DFT results

a Si dangling bond (backed by three N) with added H near the interface of Si3N4 on GaN(1-100), 4.5 Å into the amorphous Si3N4 from interface 1; HSE (remark: one site in one model; a lower structure may be missing; not checked against measurements); hydrogen binding energy relative to the interstitial 4.6 Å inside amorphous Si3N4, with the Fermi level at the GaN valence band maximum (positive if bound) -3.03 eV; hydrogen binding energy relative to the interstitial 4.6 Å inside amorphous Si3N4, with the Fermi level at the middle of the GaN band gap (positive if bound) -1.65 eV; E_b,H (positive if bound) w.r.t. interstitial H 4.6 Å into amorphous Si3N4 at E_F = E_C(GaN) 1.56 eV